DFT results

RbYRuH6 in F-43m was studied in PBEsol (remark: doubtful), where its hole effective mass (harmonic mean over directions) equals 5.370 m_0. Within PBEsol, triclinic Ba4As5P7 in P1 (remark: doubtful) is found to have a hole effective mass (harmonic mean over directions) of 0.934 m_0. trigonal GaBNP in P3m1 (biaxially strained by -2.4% in the (0001) plane) was studied in PBEsol, where its hole effective mass (harmonic mean over directions) equals 0.393 m_0, its ΔE vs. the undeformed cell equals 19.02 meV atom⁻¹ and its average in-plane normal stress (+ tensile, − compressive) equals -11.20 GPa. orthorhombic As2Se5 in Fdd2 was studied in optB88-vdW, where its hole effective mass (harmonic mean over directions) equals 1.902 m_0. orthorhombic K2O in Pnma was studied in PBEsol, where its hole effective mass (harmonic mean over directions) equals 3.237 m_0, its Voigt–Reuss–Hill shear modulus equals 12.77 GPa, its Hill Young's modulus EH equals 32.87 GPa, its Poisson's ratio (Hill) equals 0.287 and its longitudinal wave velocity of the polycrystalline aggregate equals 4.017 km/s. Within PBEsol, tetragonal Mn2GeS4 in I-42m (remark: doubtful) is found to have a hole effective mass (harmonic mean over directions) of 1.650 m_0. Within MS2, monoclinic ScInAl2N4 in P2/m is found to have a hole effective mass (harmonic mean over directions) of 0.564 m_0. cubic BaSrFeTaO6 in F-43m was studied in r²SCAN (remark: not the ground state; doubtful), where its hole effective mass (harmonic mean over directions) equals 0.679 m_0. Within PBEsol, tetragonal Mg3Zn3S4Se2 in P4mm (remark: doubtful: the gap is so narrow that the bands may be inverted) is found to have a hole effective mass (harmonic mean over directions) of 0.536 m_0. Within WC, orthorhombic Cs2Rb2AuI2Br in Cmmm is found to have a hole effective mass (harmonic mean over directions) of 1.855 m_0, a maximum zone-centre vibrational frequency of the computational cell of 98.54 1/cm and a mixing energy relative to Cs2Rb2AuBr3 and Cs2Rb2AuI3 in the Cmmm structure of 10.33 meV atom⁻¹. tetragonal Cu2TlBSe4 in I-4 was studied in r²SCAN (remark: doubtful: the gap is so narrow that the bands may be inverted), where its hole effective mass (harmonic mean over directions) equals 0.104 m_0. Within r²SCAN, rhombohedral InAl3Sb2As2 in R3m is found to have a hole effective mass (harmonic mean over directions) of 0.179 m_0. tetragonal AgAlSiO4 in I-4 was studied in PBEsol (remark: doubtful), where its hole effective mass (harmonic mean over directions) equals 2.811 m_0. monoclinic Cd2Zn3Se3TeS in Cm was studied in PBEsol (remark: doubtful), where its hole effective mass (harmonic mean over directions) equals 0.521 m_0. rhombohedral CsYIn2I6 in R3 was studied in r²SCAN, where its hole effective mass (harmonic mean over directions) equals 0.674 m_0, its C11 equals 11.91 GPa, its C12 equals 11.35 GPa, its C13 equals 9.15 GPa, its C33 equals 12.49 GPa and its C44 equals 4.41 GPa. MgZn3S3Te in P3m1 was studied in r2SCAN+rVV10, where its hole effective mass (harmonic mean over directions) equals 0.328 m_0. Within optB88-vdW, triclinic Al2Sn2Si2O11 in P-1 is found to have a hole effective mass (harmonic mean over directions) of 3.237 m_0. Gd3CsNa2S6 in C2/m was studied in PBEsol, where its hole effective mass (harmonic mean over directions) equals 0.488 m_0, its Voigt–Reuss–Hill shear modulus equals 23.49 GPa, its Hill Young's modulus EH equals 59.89 GPa, its maximum local spin moment equals 6.919 μB, its Poisson's ratio (Hill) equals 0.275 and its longitudinal wave velocity of the polycrystalline aggregate equals 4.066 km/s. Within r²SCAN, Fr2AsOF5 in I4mm (remark: doubtful) is found to have a hole effective mass (harmonic mean over directions) of 2.809 m_0. Within mBJ, trigonal K6OTe2 in P-3m1 (remark: doubtful) is found to have a hole effective mass (harmonic mean over directions) of 3.443 m_0. triclinic Ag4Zn2SnGeS8 in P1 was studied in LDA, where its hole effective mass (harmonic mean over directions) equals 0.330 m_0. Within revTPSS, RbPbSbBr5Cl in P1 (remark: doubtful) is found to have a hole effective mass (harmonic mean over directions) of 5.072 m_0. monoclinic Rb2YScSe4 in P2/m was studied in MS2, where its hole effective mass (harmonic mean over directions) equals 0.462 m_0. orthorhombic KAlS2 in Ama2 was studied in LDA (remark: doubtful), where its hole effective mass (harmonic mean over directions) equals 1.794 m_0.